Relaxed structures from a DFT study of these cases:
- an O dangling bond (backed by two Al) with added H near the interface of amorphous Al2O3 on monolayer MoS2
- an O dangling bond (backed by two Al) near the interface of amorphous Al2O3 on monolayer MoS2

They can include metastable forms and reference structures, such as a clean host or a free molecule. Learned potentials proposed many of the starting structures, and made any amorphous part.

A periodic cell (Al60H7Mo16O94S32, charge +1), relaxed in HSE06+D3(BJ):
209
Lattice="12.6898 0 0 0 10.9897 0 0 0 19.6064" pbc="T T T"
S 3.494 2.704 1.718
S 6.665 2.688 1.682
S 9.856 2.675 1.703
S 8.253 5.436 1.679
S 11.441 5.443 1.706
S 1.901 5.464 1.738
S 5.073 5.456 1.695
S 6.65 8.192 1.705
S 9.848 8.197 1.701
S 5.066 10.918 1.73
S 8.255 10.919 1.706
S 0.323 2.692 1.766
S 0.332 8.212 1.76
S 3.484 8.203 1.757
S 1.915 10.935 1.847
S 11.433 10.93 1.764
Mo 5.096 1.78 3.237
Mo 8.249 1.773 3.225
Mo 3.508 4.542 3.246
Mo 6.662 4.523 3.221
Mo 9.841 4.52 3.224
Mo 8.251 7.271 3.217
Mo 1.928 1.821 3.311
Mo 11.418 1.772 3.284
Mo 0.32 4.536 3.274
Mo 1.908 7.279 3.294
Mo 5.082 7.269 3.261
Mo 11.418 7.267 3.253
Mo 0.294 10.015 3.343
Mo 3.528 10.01 3.331
Mo 6.67 10.019 3.254
Mo 9.831 10.015 3.265
S 8.249 5.434 4.742
S 0.312 2.712 4.818
S 3.56 2.734 4.77
S 6.676 2.699 4.768
S 9.808 2.702 4.772
S 1.92 5.437 4.81
S 5.1 5.436 4.784
S 11.399 5.434 4.775
S 0.292 8.152 4.829
S 3.513 8.162 4.839
S 6.682 8.18 4.784
S 9.816 8.166 4.776
S 8.246 10.944 4.788
S 11.371 10.939 4.833
S 1.929 10.969 4.827
S 5.126 10.959 4.816
O 1.998 10.977 6.348
H 8.551 6.422 6.774
H 9.201 2.003 7.149
H 3.338 2.123 7.284
O 2.362 2.432 7.277
O 11.397 3.332 7.314
O 10.715 8.896 7.627
O 4.763 1.784 7.7
O 11.778 6.389 7.705
O 8.636 6.597 7.723
O 12.391 0.403 7.777
O 9.545 1.471 7.872
O 0.979 8.761 7.912
Al 1.356 1.121 7.957
O 6.7 4.31 7.993
O 3.915 4.497 8.1
Al 12.076 4.677 8.111
O 1.144 5.091 8.077
Al 11.37 1.851 8.203
Al 10.331 7.332 8.201
Al 12.13 9.65 8.213
Al 0.87 6.9 8.313
Al 5.318 3.335 8.369
O 2.796 7.243 8.366
O 4.443 9.621 8.398
Al 2.247 3.779 8.458
Al 5.16 0.37 8.639
Al 7.201 5.817 8.598
O 5.669 6.868 8.553
Al 2.647 8.997 8.625
Al 4.041 6.095 8.779
O 6.848 0.767 9.036
O 0.553 2.482 9.015
Al 8.554 1.117 9.322
Al 5.537 8.452 9.331
O 2.348 0.647 9.367
O 11.606 4.603 9.83
O 10.162 6.997 9.898
O 10.987 1.682 9.959
O 0.307 7.062 9.991
O 12.084 9.619 9.985
O 5.307 3.081 10.145
O 2.667 3.336 10.102
O 9.402 10.769 10.099
O 6.896 9.088 10.184
O 7.643 5.931 10.304
O 2.228 9.337 10.323
O 4.855 0.302 10.409
Al 1.556 1.966 10.495
O 3.729 5.816 10.511
O 8.038 2.263 10.585
Al 11.736 3.097 10.717
Al 11.289 0.015 10.76
Al 6.229 1.614 10.822
Al 11.577 6.182 10.754
O 4.672 8.242 10.842
Al 0.621 8.571 10.931
Al 3.16 10.858 10.887
Al 8.27 9.834 11.025
Al 4.019 4.093 11.061
O 0.291 0.6 11.271
Al 8.973 6.883 11.317
Al 3.456 7.219 11.619
O 0.505 2.928 11.734
Al 5.675 9.62 11.725
Al 6.872 5.32 11.763
O 9.186 8.581 11.825
O 7.064 10.873 11.928
O 2.636 1.336 11.993
Al 8.842 2.819 12.022
O 10.535 3.296 12.017
O 10.285 5.982 12.09
O 1.806 7.611 12.136
O 5.353 4.647 12.235
O 12.599 5.386 12.198
O 12.089 8.094 12.273
O 3.99 10.081 12.356
O 10.722 10.548 12.426
O 5.892 1.975 12.575
O 2.909 4.04 12.572
O 7.735 4.017 12.645
O 7.777 6.498 12.722
Al 0.807 1.222 12.83
Al 1.033 4.096 13.02
Al 10.615 8.836 13.015
O 8.854 1.483 13.134
Al 10.97 4.687 13.079
Al 0.511 6.832 13.098
O 6.243 8.692 13.139
O 4.057 6.797 13.283
Al 3.248 2.382 13.523
Al 10.358 0.747 13.644
Al 7.11 0.941 13.565
Al 6.115 3.511 13.637
O 1.455 10.705 13.703
Al 3.191 10.495 13.803
O 12.045 1.237 13.994
O 1.514 2.52 14.03
Al 3.422 5.254 13.963
Al 8.131 5.43 14.084
O 1.597 5.535 14.071
Al 4.953 8.065 14.127
O 12.214 4.023 14.244
O 9.67 4.533 14.284
O 4.363 3.558 14.42
O 9.488 8.335 14.418
O 3.762 0.976 14.576
O 12.126 6.805 14.601
Al 7.529 8.825 14.701
O 6.986 10.587 14.727
O 6.913 2.307 14.757
O 6.578 4.94 14.763
O 11.741 9.418 14.784
O 3.692 9.171 14.862
Al 0.298 10.613 15.014
O 9.818 0.107 15.137
Al 12.614 2.497 15.312
O 6.068 7.931 15.452
Al 0.087 5.306 15.611
O 8.484 6.264 15.694
Al 10.151 6.799 15.72
O 3.664 5.524 15.761
Al 12.57 8.039 15.91
Al 9.94 4.03 15.992
Al 10.054 9.474 15.953
O 10.822 2.492 16.145
O 1.168 9.291 16.091
O 0.525 0.953 16.19
Al 4.453 3.997 16.188
Al 4.1 1.106 16.331
O 0.707 3.768 16.404
O 11.045 5.35 16.358
Al 2.895 9.196 16.433
O 8.275 9.316 16.366
Al 7.054 2.436 16.52
O 0.997 6.668 16.545
Al 9.877 1.069 16.605
Al 7.116 5.191 16.554
Al 7.094 10.694 16.57
O 8.365 3.815 16.726
O 10.936 8.037 16.688
O 5.758 0.99 16.798
O 3.383 2.679 16.754
O 5.937 3.761 16.994
O 8.189 1.12 17.064
Al 2.664 6.278 17.053
Al 5.601 7.762 17.137
O 3.018 10.863 17.127
O 3.658 7.815 17.247
O 10.607 10.663 17.396
Al 1.999 3.483 17.549
Al 1.369 0.459 17.637
O 6.337 6.331 17.627
O 5.979 9.472 17.637
H 11.358 10.517 17.995
O 2.625 4.952 18.149
H 5.444 9.937 18.283
O 1.545 2.034 18.525
O 0.365 10.478 18.633
H 0.6 9.762 19.218
H 1.041 2.127 19.347

A periodic cell (Al60H7Mo16O94S32, net moment 1 μB), relaxed in HSE06+D3(BJ):
209
Lattice="12.6898 0 0 0 10.9897 0 0 0 19.6064" pbc="T T T"
S 3.619 1.829 1.632
S 6.787 1.832 1.624
S 9.961 1.83 1.63
S 2.026 4.573 1.646
S 5.199 4.576 1.628
S 8.373 4.578 1.621
S 11.557 4.58 1.622
S 0.454 7.33 1.619
S 3.623 7.321 1.633
S 6.785 7.323 1.633
S 9.955 7.334 1.623
S 2.046 10.066 1.65
S 5.203 10.066 1.634
S 8.372 10.069 1.63
S 11.527 10.07 1.648
S 0.43 1.84 1.685
Mo 11.552 6.417 3.149
Mo 2.037 0.913 3.178
Mo 5.206 0.913 3.165
Mo 8.37 0.913 3.162
Mo 11.538 0.908 3.18
Mo 0.442 3.678 3.193
Mo 3.618 3.659 3.172
Mo 6.789 3.662 3.165
Mo 9.965 3.673 3.16
Mo 2.035 6.41 3.166
Mo 5.203 6.401 3.172
Mo 8.376 6.406 3.16
Mo 3.623 9.147 3.179
Mo 0.439 9.155 3.169
Mo 6.793 9.157 3.172
Mo 9.954 9.158 3.178
S 0.441 1.831 4.715
S 3.627 1.823 4.696
S 6.789 1.831 4.705
S 9.952 1.842 4.691
S 2.038 4.587 4.716
S 5.204 4.569 4.709
S 8.378 4.576 4.702
S 11.54 4.611 4.69
S 0.444 7.322 4.699
S 3.618 7.315 4.714
S 6.792 7.321 4.705
S 9.967 7.321 4.694
S 2.022 10.063 4.701
S 5.207 10.075 4.711
S 8.372 10.078 4.714
S 11.546 10.067 4.713
H 8.309 6.984 6.775
H 9.029 1.923 7.051
H 3.204 2.283 7.317
O 11.38 3.471 7.321
O 2.239 2.585 7.355
O 2.263 10.84 7.472
O 10.56 9.096 7.648
O 11.657 6.539 7.678
O 8.509 6.861 7.71
O 12.332 0.604 7.813
O 4.712 1.996 7.774
O 0.763 8.871 7.841
O 9.437 1.603 7.857
O 6.623 4.529 8.007
O 1.071 5.297 8.047
O 3.845 4.744 8.099
Al 12.007 4.849 8.104
Al 1.301 1.281 8.211
Al 11.225 1.99 8.15
Al 10.234 7.505 8.174
Al 11.999 9.834 8.203
Al 0.769 7.1 8.277
O 2.716 7.52 8.308
Al 5.241 3.565 8.397
O 4.525 9.865 8.415
Al 2.193 4.011 8.465
Al 2.507 9.314 8.465
Al 7.111 6.043 8.598
O 5.601 7.103 8.569
Al 5.157 0.577 8.69
Al 3.951 6.369 8.758
O 6.823 1.039 9.115
O 0.498 2.721 9.193
Al 8.54 1.36 9.39
Al 5.506 8.694 9.353
O 2.365 1.054 9.625
O 11.575 4.788 9.833
O 10.87 1.887 9.91
O 10.105 7.171 9.876
O 0.234 7.275 9.976
O 12.028 9.868 9.986
O 2.628 3.709 10.144
O 9.359 10.987 10.146
O 5.252 3.342 10.185
O 6.871 9.32 10.216
O 2.156 9.605 10.229
O 7.593 6.159 10.297
O 4.856 0.498 10.491
O 3.7 6.116 10.512
Al 1.614 2.334 10.632
O 8.024 2.535 10.617
Al 11.787 3.233 10.652
Al 11.53 6.361 10.728
Al 11.223 0.25 10.787
Al 6.21 1.883 10.845
Al 3.123 0.093 10.929
O 4.638 8.528 10.87
Al 0.576 8.803 10.887
Al 3.996 4.405 11.092
Al 8.225 10.058 11.061
Al 8.94 7.102 11.297
O 0.157 0.9 11.354
Al 3.417 7.514 11.618
Al 5.626 9.921 11.717
O 0.498 3.208 11.811
Al 6.841 5.573 11.768
O 9.167 8.794 11.812
O 7.059 0.144 11.964
Al 8.849 3.086 12.04
O 10.563 3.493 11.997
O 2.611 1.623 12.111
O 10.245 6.188 12.076
O 1.756 7.884 12.11
O 12.57 5.658 12.218
O 5.322 4.928 12.265
O 12.053 8.378 12.286
O 3.906 10.307 12.4
O 10.65 10.794 12.467
O 5.882 2.242 12.599
O 2.877 4.338 12.617
O 7.714 4.277 12.65
O 7.75 6.754 12.716
Al 0.753 1.508 12.886
Al 10.555 9.079 12.992
Al 1.005 4.392 13.068
Al 10.956 4.897 13.058
Al 0.458 7.123 13.1
O 6.211 8.99 13.146
O 8.835 1.763 13.169
O 4.01 7.097 13.295
Al 7.097 1.214 13.584
Al 3.204 2.671 13.588
Al 10.33 1.012 13.677
Al 6.093 3.776 13.658
O 1.412 0.002 13.757
Al 3.146 10.796 13.845
Al 3.39 5.556 13.983
O 12.006 1.516 14.053
O 1.479 2.818 14.104
Al 8.125 5.679 14.069
O 1.559 5.841 14.103
Al 4.914 8.373 14.126
O 12.189 4.308 14.273
O 9.65 4.75 14.27
O 4.345 3.843 14.448
O 9.469 8.618 14.424
O 3.741 1.262 14.626
O 12.09 7.11 14.627
Al 7.496 9.11 14.713
O 6.89 2.579 14.784
O 6.57 5.209 14.768
O 6.959 10.869 14.757
O 3.668 9.47 14.899
O 11.716 9.716 14.873
Al 0.268 10.908 15.073
O 9.785 0.394 15.177
Al 12.595 2.792 15.354
O 6.035 8.213 15.451
Al 0.063 5.603 15.626
O 8.488 6.522 15.67
Al 10.148 7.085 15.709
O 3.645 5.819 15.775
Al 9.921 4.308 15.994
Al 12.544 8.339 15.95
Al 10.04 9.757 15.976
O 1.157 9.584 16.144
O 0.51 1.255 16.23
O 10.808 2.778 16.192
Al 4.438 4.293 16.209
Al 4.092 1.401 16.374
O 0.686 4.075 16.44
O 11.02 5.63 16.358
O 8.254 9.588 16.38
Al 7.038 2.715 16.544
Al 7.111 5.469 16.547
Al 2.883 9.493 16.472
Al 9.862 1.353 16.643
O 0.972 6.963 16.57
Al 7.08 10.974 16.595
O 8.35 4.092 16.739
O 10.901 8.307 16.721
O 5.748 1.275 16.838
O 3.37 2.978 16.782
O 5.924 4.048 17.008
O 8.171 1.401 17.1
Al 2.643 6.579 17.067
Al 5.584 8.039 17.139
O 3.014 0.168 17.166
O 3.646 8.103 17.271
O 10.583 10.944 17.436
Al 1.984 3.791 17.576
O 6.336 6.613 17.618
Al 1.372 0.767 17.659
O 5.966 9.742 17.653
H 11.341 10.802 18.026
O 2.623 5.258 18.164
H 5.477 10.172 18.358
O 1.552 2.339 18.538
O 0.354 10.795 18.646
H 0.645 10.146 19.282
H 1.053 2.347 19.371

A periodic cell (Al60H7Mo16O94S32, charge -1), relaxed in HSE06+D3(BJ):
209
Lattice="12.6898 0 0 0 10.9897 0 0 0 19.6064" pbc="T T T"
S 3.576 1.78 1.633
S 6.745 1.784 1.624
S 9.92 1.784 1.629
S 1.985 4.523 1.648
S 5.157 4.527 1.631
S 8.331 4.53 1.623
S 11.516 4.529 1.622
S 0.412 7.276 1.615
S 3.582 7.27 1.63
S 6.742 7.274 1.633
S 9.912 7.285 1.623
S 2.004 10.02 1.641
S 5.161 10.018 1.628
S 8.329 10.022 1.627
S 11.485 10.025 1.639
S 0.393 1.796 1.68
Mo 11.51 6.366 3.147
Mo 1.994 0.862 3.177
Mo 5.162 0.862 3.162
Mo 8.329 0.865 3.16
Mo 11.499 0.863 3.176
Mo 0.4 3.629 3.195
Mo 3.576 3.608 3.175
Mo 6.747 3.613 3.166
Mo 9.924 3.625 3.161
Mo 1.993 6.361 3.165
Mo 5.161 6.354 3.173
Mo 8.334 6.359 3.161
Mo 0.398 9.107 3.156
Mo 3.579 9.1 3.171
Mo 6.748 9.11 3.169
Mo 9.913 9.112 3.172
S 0.4 1.781 4.717
S 3.582 1.769 4.701
S 6.747 1.779 4.702
S 9.911 1.793 4.689
S 1.996 4.538 4.72
S 5.163 4.52 4.71
S 8.337 4.529 4.703
S 11.497 4.561 4.695
S 0.402 7.277 4.694
S 3.574 7.272 4.712
S 6.75 7.276 4.706
S 9.927 7.276 4.692
S 1.978 10.008 4.693
S 5.159 10.025 4.708
S 8.33 10.029 4.712
S 11.508 10.02 4.707
H 8.339 6.972 6.801
H 9.343 1.795 7.056
O 11.4 3.444 7.309
O 2.261 2.515 7.364
H 3.902 2.018 7.465
O 2.611 10.62 7.465
O 11.632 6.475 7.728
O 8.54 6.837 7.733
O 10.543 9.09 7.66
O 4.861 1.965 7.751
O 0.633 8.75 7.824
O 12.535 0.558 7.854
O 9.693 1.5 7.895
Al 1.675 0.99 7.98
O 6.727 4.472 8
O 3.904 4.724 8.089
O 1.073 5.242 8.067
O 5.392 9.834 8.097
Al 12.011 4.774 8.177
Al 10.245 7.5 8.21
Al 11.98 9.842 8.218
Al 11.529 2.014 8.273
Al 0.703 7.009 8.293
O 2.698 7.471 8.254
Al 5.311 3.607 8.42
Al 2.233 3.932 8.377
Al 2.284 9.209 8.358
Al 5.491 0.469 8.612
Al 7.175 5.987 8.62
O 5.663 7.006 8.578
Al 3.968 6.372 8.739
O 7.006 1.182 9.136
O 0.279 2.817 9.302
Al 5.749 8.648 9.273
Al 8.795 1.444 9.453
O 2.29 1.055 9.645
O 11.462 4.823 9.883
O 10.09 7.24 9.925
O 10.799 1.893 9.998
O 0.223 7.245 10.005
O 12.03 9.855 10.007
O 2.599 3.674 10.099
O 5.269 3.33 10.172
O 2.157 9.543 10.154
O 9.421 10.955 10.199
O 4.92 0.413 10.349
O 7.627 6.137 10.324
O 7.009 9.197 10.348
O 3.697 6.117 10.487
Al 1.512 2.317 10.574
O 8.122 2.598 10.664
Al 11.75 3.272 10.701
O 4.67 8.559 10.703
Al 3.16 0.059 10.799
Al 11.236 0.237 10.829
Al 6.328 1.905 10.811
Al 11.495 6.386 10.761
Al 0.582 8.789 10.882
Al 3.96 4.391 11.052
Al 8.298 10.066 11.134
Al 8.931 7.156 11.345
O 0.154 0.907 11.371
Al 3.444 7.574 11.528
Al 5.664 9.91 11.626
Al 6.834 5.594 11.782
O 7.08 0.18 11.934
O 0.488 3.211 11.857
O 9.218 8.817 11.934
O 2.618 1.623 12.129
Al 8.873 3.136 12.115
O 10.579 3.523 12.086
O 10.227 6.222 12.122
O 1.785 7.896 12.087
O 5.311 4.925 12.241
O 12.558 5.672 12.243
O 12.091 8.393 12.315
O 3.912 10.292 12.302
O 10.676 10.811 12.52
O 5.922 2.259 12.562
O 2.873 4.348 12.587
O 7.711 4.315 12.694
O 7.717 6.788 12.743
Al 0.77 1.537 12.882
Al 1.011 4.411 13.077
Al 10.967 4.949 13.102
Al 0.499 7.132 13.098
O 6.209 9.038 13.115
Al 10.628 9.104 13.087
O 8.841 1.788 13.215
O 4.041 7.134 13.219
Al 7.097 1.228 13.568
Al 3.198 2.689 13.559
Al 6.084 3.784 13.643
Al 10.343 1.041 13.701
Al 3.149 10.847 13.733
O 1.41 0.021 13.754
Al 3.421 5.588 13.915
O 12.019 1.538 14.075
O 1.49 2.848 14.132
Al 8.105 5.699 14.086
O 1.594 5.871 14.075
Al 4.908 8.416 14.075
O 12.197 4.342 14.315
O 9.645 4.79 14.302
O 4.345 3.854 14.418
O 9.482 8.6 14.49
O 3.767 1.275 14.58
O 12.11 7.114 14.633
Al 7.492 9.123 14.702
O 6.979 10.884 14.747
O 6.866 2.587 14.78
O 6.546 5.222 14.778
O 3.656 9.514 14.822
O 11.711 9.716 14.843
Al 0.26 10.927 15.055
O 9.804 0.402 15.2
Al 12.608 2.811 15.364
O 6.021 8.239 15.416
Al 0.04 5.618 15.657
O 3.665 5.852 15.721
O 8.456 6.534 15.703
Al 10.11 7.117 15.737
Al 12.545 8.343 15.943
Al 9.907 4.33 16.018
Al 10.027 9.77 16.007
O 1.145 9.593 16.117
O 0.5 1.262 16.238
O 10.798 2.8 16.212
Al 4.43 4.316 16.174
Al 4.091 1.413 16.326
O 10.997 5.663 16.387
Al 2.877 9.522 16.397
O 8.24 9.602 16.391
Al 7.021 2.729 16.538
O 0.674 4.092 16.474
Al 7.072 0.001 16.587
Al 7.083 5.48 16.554
O 0.973 6.968 16.577
Al 9.858 1.371 16.659
O 3.366 2.987 16.741
O 10.912 8.33 16.737
O 5.738 1.285 16.825
O 8.331 4.104 16.75
O 5.902 4.057 17.006
Al 2.659 6.595 17.019
O 3.015 0.181 17.124
O 8.162 1.417 17.097
Al 5.564 8.062 17.101
O 3.639 8.134 17.209
O 10.569 10.959 17.467
Al 2.005 3.8 17.569
O 6.299 6.636 17.604
O 5.949 9.759 17.631
Al 1.385 0.776 17.65
H 11.338 10.818 18.043
O 2.678 5.27 18.115
H 5.429 10.195 18.309
O 1.585 2.345 18.54
O 0.371 10.794 18.632
H 0.67 10.194 19.311
H 1.082 2.354 19.37

A periodic cell (Al60H7Mo16O94S32, charge -1), relaxed in HSE06+D3(BJ):
209
Lattice="12.6898 0 0 0 10.9897 0 0 0 19.6064" pbc="T T T"
S 3.55 1.74 1.629
S 6.714 1.745 1.62
S 9.889 1.745 1.624
S 1.956 4.488 1.643
S 5.128 4.488 1.626
S 8.299 4.492 1.618
S 11.485 4.491 1.616
S 0.383 7.24 1.61
S 3.553 7.233 1.626
S 6.712 7.237 1.628
S 9.882 7.248 1.617
S 1.976 9.98 1.638
S 5.132 9.98 1.625
S 8.298 9.984 1.622
S 11.457 9.988 1.635
S 0.362 1.759 1.675
Mo 11.48 6.329 3.14
Mo 1.965 0.825 3.17
Mo 5.134 0.823 3.161
Mo 8.297 0.826 3.155
Mo 11.47 0.825 3.172
Mo 0.37 3.591 3.189
Mo 3.547 3.57 3.169
Mo 6.717 3.574 3.163
Mo 9.892 3.587 3.154
Mo 1.964 6.324 3.161
Mo 5.132 6.315 3.168
Mo 8.303 6.32 3.156
Mo 0.369 9.069 3.153
Mo 3.552 9.062 3.167
Mo 6.718 9.072 3.165
Mo 9.884 9.075 3.167
S 0.373 1.744 4.712
S 3.554 1.731 4.696
S 6.717 1.74 4.701
S 9.879 1.755 4.684
S 1.966 4.499 4.714
S 5.132 4.482 4.707
S 8.306 4.49 4.699
S 11.466 4.524 4.686
S 0.372 7.238 4.688
S 3.547 7.233 4.706
S 6.72 7.237 4.701
S 9.897 7.238 4.685
S 1.95 9.973 4.689
S 5.13 9.986 4.706
S 8.3 9.991 4.707
S 11.478 9.983 4.703
H 8.285 6.975 6.788
H 9.405 1.71 7.046
O 11.501 3.353 7.298
H 3.348 2.186 7.411
O 2.355 2.397 7.482
O 2.585 10.552 7.525
O 4.893 1.962 7.745
O 11.587 6.409 7.694
O 8.498 6.825 7.716
O 10.505 9.052 7.691
O 0.561 8.658 7.764
O 12.561 0.48 7.889
O 9.758 1.458 7.899
O 6.648 4.502 7.954
O 5.513 9.886 8.007
O 3.818 4.654 8.147
Al 11.975 4.734 8.147
O 1.035 5.159 8.101
O 2.643 7.351 8.145
Al 1.664 0.876 8.17
Al 10.206 7.448 8.189
Al 2.218 9.066 8.241
Al 11.953 9.778 8.237
Al 11.578 1.943 8.272
Al 0.666 6.926 8.269
Al 5.278 3.543 8.393
Al 5.576 0.541 8.522
Al 2.143 3.848 8.56
Al 7.118 5.987 8.605
O 5.619 7.031 8.564
Al 3.946 6.319 8.711
O 7.096 1.18 9.159
Al 5.766 8.7 9.203
O 0.507 2.706 9.294
Al 8.852 1.446 9.455
O 2.368 0.873 9.803
O 11.52 4.722 9.873
O 10.088 7.16 9.898
O 10.91 1.878 9.979
O 0.18 7.183 9.978
O 2.127 9.319 10.037
O 12.069 9.848 10.024
O 5.342 3.365 10.183
O 2.683 3.573 10.217
O 9.486 10.965 10.207
O 5.019 0.327 10.289
O 7.605 6.145 10.3
O 7.017 9.175 10.342
O 3.708 6.135 10.481
Al 3.35 10.603 10.545
O 8.216 2.637 10.644
O 4.565 8.706 10.574
Al 1.656 2.183 10.738
Al 11.862 3.204 10.74
Al 11.48 6.298 10.745
Al 6.41 1.956 10.789
Al 11.285 0.236 10.86
Al 0.552 8.707 10.87
Al 4.014 4.401 11.09
Al 8.332 10.064 11.1
Al 8.935 7.146 11.323
O 0.173 0.96 11.436
Al 3.418 7.611 11.483
Al 5.732 9.988 11.58
Al 6.847 5.601 11.771
O 7.153 0.207 11.91
O 0.557 3.237 11.902
O 9.259 8.811 11.887
Al 8.919 3.168 12.118
O 10.645 3.492 12.104
O 10.207 6.163 12.091
O 1.755 7.886 12.069
O 3.891 10.29 12.25
O 5.326 4.956 12.265
O 12.548 5.683 12.259
O 12.075 8.398 12.327
O 2.608 1.697 12.351
O 5.992 2.288 12.545
O 10.694 10.837 12.541
O 2.876 4.435 12.641
O 7.739 4.34 12.68
O 7.726 6.813 12.717
Al 0.764 1.602 12.98
Al 1.02 4.465 13.124
Al 10.974 4.94 13.117
Al 0.472 7.155 13.123
O 6.211 9.098 13.063
Al 10.62 9.129 13.086
O 8.863 1.825 13.222
O 4.038 7.223 13.176
Al 3.119 0.057 13.603
Al 7.131 1.269 13.567
Al 10.353 1.075 13.72
Al 3.17 2.801 13.678
Al 6.102 3.812 13.657
O 1.378 0.077 13.812
Al 3.421 5.692 13.916
Al 4.865 8.559 14.015
O 12.004 1.603 14.124
Al 8.122 5.734 14.07
O 1.577 5.957 14.099
O 1.466 2.952 14.244
O 9.646 4.801 14.311
O 12.189 4.401 14.36
O 4.373 3.924 14.452
O 9.465 8.664 14.474
O 3.778 1.36 14.616
O 12.055 7.155 14.659
Al 7.483 9.169 14.693
O 3.63 9.659 14.75
O 6.975 10.928 14.738
O 6.885 2.623 14.789
O 6.572 5.258 14.765
O 11.701 9.762 14.873
Al 0.247 10.972 15.112
O 9.797 0.451 15.219
Al 12.592 2.872 15.427
O 5.981 8.316 15.36
Al 0.006 5.667 15.704
O 3.66 5.932 15.713
O 8.465 6.585 15.677
Al 10.121 7.158 15.73
Al 9.894 4.372 16.039
Al 12.526 8.399 15.964
Al 10.008 9.814 16.015
Al 4.417 4.397 16.201
O 1.128 9.645 16.154
O 0.477 1.315 16.289
Al 4.09 1.48 16.348
O 10.788 2.85 16.254
Al 2.876 9.62 16.328
O 10.973 5.706 16.422
O 8.222 9.644 16.389
Al 7.014 2.782 16.55
O 0.642 4.159 16.544
Al 7.082 5.536 16.535
Al 7.062 0.054 16.582
O 0.946 7.024 16.592
Al 9.85 1.415 16.681
O 5.738 1.346 16.842
O 3.358 3.059 16.762
O 8.32 4.16 16.769
O 10.888 8.376 16.751
O 5.898 4.121 17.007
Al 2.647 6.678 17.002
Al 5.538 8.129 17.046
O 3.011 0.247 17.135
O 8.154 1.464 17.107
O 3.622 8.221 17.15
O 10.553 0.01 17.488
Al 2.003 3.87 17.598
O 6.282 6.708 17.555
O 5.93 9.817 17.604
Al 1.39 0.832 17.683
O 2.7 5.349 18.1
H 11.325 10.864 18.061
H 5.372 10.261 18.245
O 1.598 2.407 18.57
O 0.374 10.862 18.679
H 0.681 10.177 19.268
H 1.077 2.416 19.387
